{"compound": "Ba5SnI4", "space_group": "I4/m", "method": "HSE06 hybrid DFT", "computed band-gap energy [eV]": 0.00}
{"compound": "CaSc(BO3)2", "space_group": "R-3", "method": "HSE06 hybrid DFT", "computed band-gap energy [eV]": 0.00}